Calculations on Cu18Au6TlTe (space group Amm2) (pair: Au Cu) with PET-MAD, in a cluster expansion on structures that the potential relaxed and DFT didn't yield an ordering energy from an MLIP-based cluster expansion of 38 meV/atom. With PET-MAD, in a cluster expansion on structures that the potential relaxed and DFT didn't, we obtain for TlBi3In7SbS18 (space group Pm) (pair: In Tl) an ordering energy from an MLIP-based cluster expansion of -3 meV/atom.